Computed values

NiAl (Pm-3m), (210) face, outer planes as cut: Ni/Al/Ni/Al at depths of 0.0/0.6/1.3/1.9 Å
functional: RPBE//rev-vdW-DF2
remark: not checked against measurements
surface energy (at mid-range chemical potentials): 1.93 J/m²